DFT results

LDA (VWN) run on Ti2Ag (I4/mmm, no. 139), (110)-oriented surface, 8.1 Å film (remark: doubtful: it includes the strain energy of another functional's geometry) finished: surface energy = 2.18 J m-2
PET-OMAD-S (machine-learned potential) run on bcc thallium, (111)-oriented surface, 12.6 Å film finished: surface energy = 0.40 J m-2; vs experiment: Tl (phase not stated): mean surface energy = 0.56 J/m² (553 K)